Simulation summary

Formula, Space group, System, Theory, Remark, Result
BaCoN (barium cobalt nitride), Pnma, -, r2SCAN, -, maximum magnetic moment on an individual atom 1.46 μB; magnetisation μ0M 0.00 T; magnitude of the spin polarization at the Fermi level 0.00 %
Al₂Ge₂K₃Mn₅O₁₈, P1, -, r2SCAN, -, maximum magnetic moment on an individual atom 3.17 μB; magnetisation μ0M 0.00 T; energetic preference for ferromagnetism over the lowest-lying alternative ordering -21 meV per magnetic atom
Br₃Po, P-1, -, r2SCAN+rVV10, -, volume 34.9 Å³ per atom
MnZr₃N₅ (manganese zirconium nitride), C2/m, -, r2SCAN, -, calculated lowest direct bandgap 0.92 eV
intermetallic ZrNb₃Cr₂Mn₆, Cm, "double counting: fixed, bands: r2scan, kelvin: 600", "r2SCAN+DMFT at 600 K with a fixed double counting, paramagnetic", -, charge gap of the paramagnetic DMFT solution 0.0 eV; largest persistent on-site moment along one axis in the paramagnetic DMFT solution 0.90 μB; maximum root-mean-square z component of the instantaneous local moment in DMFT 2.27 μB
Nd₂Pd₃Sb₄ (neodymium palladium antimonide), P4/nmm, -, r2SCAN+rVV10, 4f moments left out, total magnetic moment per atom 0.00 Bohr magnetons per atom
Ca₄C₃ (calcium carbide), C2/m, -, r2SCAN, -, ΔEf -0.12 eV/atom
Sr2SeI2, R-3m, -, r2SCAN+rVV10, -, total magnetic moment per atom 0.00 Bohr magnetons per atom